Simulation summary

Ru₄SnGe₂Si (P1) was studied in r²SCAN, where its net magnetic moment μ equals 0.0 Bohr magnetons per atom.
Within HSE, Hf₂B₂O₇ (Pnma) is found to have a net magnetic moment μ of 0.0 Bohr magnetons per atom.
Within r²SCAN, KTaW₂Si₆N₁₂ (P-62m) is found to have a net magnetic moment μ of 0.0 Bohr magnetons per atom.
Rb₃(SH)₂(SeH) (P2₁/m) was studied in r2SCAN+rVV10, where its net magnetic moment μ equals 0.0 Bohr magnetons per atom.